First-principles data

Q: What does r²SCAN give for Mg4Cd4Te3SSe4 (space group P1)?
A: The density ρ is 5.578 g/cm³, the average nearest-neighbor distance ⟨dNN⟩ is 2.731 Å, the cell parameter a is 7.055 Å, the b is 8.107 Å, the c is 8.144 Å and the average distance from the Cd site to its 6 nearest neighbors is 2.923 Å.

Task: estimate the r²SCAN result for face-centered cubic Co.
Answer: density ρ 9.034 g/cm³, average nearest-neighbor distance ⟨dNN⟩ 2.484 Å, cell parameter a 3.512 Å and closest interatomic contact involving cobalt 2.484 Å
In the lab, it shows a density of 8.8 g/cm³ (fcc, 298 K) and a = 3.55 Å (fcc (β), 293 K).

Task: estimate the r²SCAN result for Ga5N3As2 (space group Cm).
Answer: density ρ 5.891 g/cm³, average nearest-neighbor distance ⟨dNN⟩ 2.061 Å, cell parameter a 11.54 Å, b 3.517 Å, c 8.672 Å and cell angle beta (conventional cell) 120.0 degrees

Task: estimate the r²SCAN result for B2 NiGa (space group Pm-3m).
Answer: density ρ 8.949 g/cm³, average nearest-neighbor distance ⟨dNN⟩ 2.492 Å, cell parameter a 2.878 Å and average distance from the Ni site to its 8 nearest neighbors 2.492 Å
As measured, NiGa (Pm-3m) has a = 2.88 Å (CsCl type).

Q: What does r²SCAN give for Ta5Ti3 (space group Im-3m)?
A: The density ρ is 12.38 g/cm³, the average nearest-neighbor distance ⟨dNN⟩ is 2.837 Å, the cell parameter a is 6.553 Å and the average distance from the Ti site to its 8 nearest neighbors is 2.837 Å.

Task: estimate the PBEsol result for BaMn2Si2 (space group I4/mmm).
Answer: density ρ 5.208 g/cm³, average nearest-neighbor distance ⟨dNN⟩ 2.568 Å, cell parameter a 4.170 Å, c 11.12 Å and average distance from the Si site to its 5 nearest neighbors 2.558 Å

Task: estimate the PBEsol result for Ga5In3N5As3 (space group Pm).
Answer: density ρ 6.034 g/cm³, average nearest-neighbor distance ⟨dNN⟩ 1.990 Å, cell parameter a 7.594 Å, b 3.421 Å, c 10.46 Å and cell angle beta (conventional cell) 90.34 degrees

Task: estimate the r²SCAN result for Re3PtS4Te4 (space group R3m).
Answer: density ρ 8.233 g/cm³, average nearest-neighbor distance ⟨dNN⟩ 2.480 Å, cell parameter a 6.996 Å, c 19.88 Å and average distance from the Pt site to its 3 nearest neighbors 2.459 Å

Q: What does r²SCAN give for BaPbPCl (space group R3m)?
A: The density ρ is 5.205 g/cm³, the average nearest-neighbor distance ⟨dNN⟩ is 2.986 Å, the cell parameter a is 4.379 Å, the c is 23.69 Å and the average distance from the Pb site to its 6 nearest neighbors is 3.325 Å.

Q: What does PBEsol give for Pb3CdS4 (space group R-3m)?
A: The density ρ is 7.436 g/cm³, the average nearest-neighbor distance ⟨dNN⟩ is 2.863 Å, the cell parameter a is 4.085 Å, the c is 39.96 Å and the average distance from the S site to its 6 nearest neighbors is 2.890 Å.

Q: What does rev-vdW-DF2 give for NdOI (space group P4/nmm)?
A: The density ρ is 6.454 g/cm³, the average nearest-neighbor distance ⟨dNN⟩ is 2.683 Å, the cell parameter a is 4.046 Å, the c is 9.025 Å and the average distance from the Nd site to its 4 nearest neighbors is 2.323 Å.
Experiment gives it a = 4.056, c = 9.183 Å (PbFCl type).

Task: estimate the r²SCAN result for MgHfNi4 (space group F-43m).
Answer: density ρ 9.339 g/cm³, average nearest-neighbor distance ⟨dNN⟩ 2.525 Å, cell parameter a 6.777 Å and average distance from the Hf site to its 16 nearest neighbors 2.842 Å

Task: estimate the r²SCAN result for Y2Pt4ZnAl3 (space group P-4m2).
Answer: density ρ 10.11 g/cm³, average nearest-neighbor distance ⟨dNN⟩ 2.610 Å, cell parameter a 4.090 Å, c 10.84 Å and first-shell ⟨d⟩ at the Al site 2.591 Å

Q: What does HSE06+D3 give for IF3 (space group P-1)?
A: The density ρ is 4.151 g/cm³, the average nearest-neighbor distance ⟨dNN⟩ is 1.929 Å, the cell parameter a is 7.884 Å, the b is 5.541 Å, the c is 6.736 Å and the cell angle beta (conventional cell) is 89.92 degrees.

Task: estimate the rVV10 result for C4Te6 (space group P2_1/c).
Answer: density ρ 4.885 g/cm³, average nearest-neighbor distance ⟨dNN⟩ 1.939 Å, c 11.42 Å, cell angle beta (conventional cell) 104.1 degrees and first-shell ⟨d⟩ at the Te site 2.110 Å

Q: What does PBEsol give for NbNiCo2 (space group P4/mmm)?
A: The density ρ is 9.611 g/cm³, the average nearest-neighbor distance ⟨dNN⟩ is 2.529 Å, the cell parameter a is 3.643 Å, the c is 3.509 Å and the average distance from the Nb site to its 12 nearest neighbors is 2.544 Å.

Task: estimate the PBEsol result for ScFeNiGe2 (space group I-4m2).
Answer: density ρ 6.970 g/cm³, average nearest-neighbor distance ⟨dNN⟩ 2.428 Å, cell parameter a 3.804 Å, c 10.03 Å and average distance from the Fe site to its 4 nearest neighbors 2.297 Å

Task: estimate the r²SCAN result for Cd7Al3 (space group C2/m).
Answer: density ρ 7.036 g/cm³, average nearest-neighbor distance ⟨dNN⟩ 2.978 Å, cell parameter a 16.09 Å, b 4.293 Å, c 6.031 Å and cell angle beta (conventional cell) 100.6 degrees

Q: What does PBEsol give for NaBiS2 (space group Cmmm)?
A: The density ρ is 5.268 g/cm³, the average nearest-neighbor distance ⟨dNN⟩ is 2.801 Å, the cell parameter a is 8.094 Å, the b is 11.34 Å and the c is 8.136 Å.

Q: What does r²SCAN give for HfIrSn (space group F-43m)?
A: The density ρ is 12.84 g/cm³, the average nearest-neighbor distance ⟨dNN⟩ is 2.739 Å, the cell parameter a is 6.326 Å and the closest interatomic contact involving iridium is 2.739 Å.

Q: What does r²SCAN give for RuPd2NiSi4 (space group Pm)?
A: The density ρ is 7.360 g/cm³, the average nearest-neighbor distance ⟨dNN⟩ is 2.368 Å, the cell parameter a is 8.358 Å, the b is 3.150 Å, the c is 8.360 Å and the cell angle beta (conventional cell) is 96.17 degrees.

Q: What does r²SCAN give for Y5Mo2S12 (space group C2/m)?
A: The density ρ is 3.919 g/cm³, the average nearest-neighbor distance ⟨dNN⟩ is 2.549 Å, the cell parameter a is 14.86 Å, the b is 6.902 Å, the c is 8.855 Å and the cell angle beta (conventional cell) is 107.7 degrees.

Q: What does r²SCAN+rVV10 give for CSe2 (space group P4_2/mnm)?
A: The density ρ is 3.151 g/cm³, the average nearest-neighbor distance ⟨dNN⟩ is 1.691 Å, the cell parameter a is 5.522 Å, the c is 5.875 Å and the closest interatomic contact involving carbon is 1.691 Å.

Task: estimate the r²SCAN result for ordered PbTe0.5S0.5 (space group P4/mmm).
Answer: density ρ 7.657 g/cm³, average nearest-neighbor distance ⟨dNN⟩ 3.145 Å, cell parameter a 4.447 Å, c 6.294 Å and average distance from the Pb site to its 6 nearest neighbors 3.145 Å

Task: estimate the r²SCAN result for ordered ScTe0.75Se0.25 (space group Pm-3m) (ordering with Imma symmetry, 50% of pairs unlike).
Answer: density ρ 5.455 g/cm³, average nearest-neighbor distance ⟨dNN⟩ 2.901 Å and cell parameter a 5.802 Å

Task: estimate the r²SCAN result for Ca2GeF8 (space group C2/m).
Answer: density ρ 3.568 g/cm³, average nearest-neighbor distance ⟨dNN⟩ 1.961 Å, cell parameter a 9.376 Å, b 7.149 Å, c 4.485 Å and cell angle beta (conventional cell) 109.3 degrees

Task: estimate the r²SCAN+rVV10 result for Sn2ReS3Se3 (space group Cm).
Answer: density ρ 6.215 g/cm³, average nearest-neighbor distance ⟨dNN⟩ 2.522 Å, cell parameter a 12.45 Å, b 3.451 Å, c 10.39 Å and cell angle beta (conventional cell) 115.1 degrees

Q: What does PBEsol give for GdOH (space group R-3m)?
A: The density ρ is 7.448 g/cm³, the average nearest-neighbor distance ⟨dNN⟩ is 2.285 Å, the cell parameter a is 3.795 Å, the c is 18.68 Å and the average distance from the Gd site to its 8 nearest neighbors is 2.335 Å.

Task: estimate the r²SCAN result for KRbCd2Rh2Cl12 (space group C2).
Answer: density ρ 3.144 g/cm³, average nearest-neighbor distance ⟨dNN⟩ 2.476 Å, cell parameter a 15.52 Å, b 11.28 Å, c 6.514 Å and cell angle beta (conventional cell) 114.7 degrees

Q: What does r²SCAN give for CuPt2AgAl4 (space group Cmmm)?
A: The density ρ is 9.615 g/cm³, the average nearest-neighbor distance ⟨dNN⟩ is 2.623 Å, the cell parameter a is 6.616 Å, the b is 11.82 Å, the c is 2.958 Å and the average distance from the Ag site to its 8 nearest neighbors is 2.769 Å.

Q: What does r²SCAN give for MgCd3Se3Te (space group Pmm2)?
A: The density ρ is 6.329 g/cm³, the average nearest-neighbor distance ⟨dNN⟩ is 2.817 Å, the cell parameter a is 4.062 Å, the b is 5.750 Å, the c is 8.157 Å and the average distance from the Cd site to its 6 nearest neighbors is 2.887 Å.

Task: estimate the r²SCAN result for ZnNi3O4 (space group Pm-3n).
Answer: density ρ 6.827 g/cm³, average nearest-neighbor distance ⟨dNN⟩ 1.925 Å, cell parameter a 5.296 Å and average distance from the Zn site to its 8 nearest neighbors 2.293 Å